Simulation summary

[HSE06 ΔSCF on r2SCAN+rVV10 geometries] α-cristobalite SiO2(101) with 4.9 Si-CH3 per nm², surface C atom (bonded to 3 H, and to F of the adsorbate; 1.1 Å above the adsorbate-free surface's top heavy atom) beside reacted ClF3 (split into ClF (with no bond to the surface), CH3F (with CH3 from the slab, with no bond to the surface) and F (on Si)), coverage 0.61 per nm² (remark: its lab check passed, but had no case like this; other products may be lower): C 1s BE (vs. E_vac of the adsorbate-free surface, one-point calibration to experiment) = 292.08 eV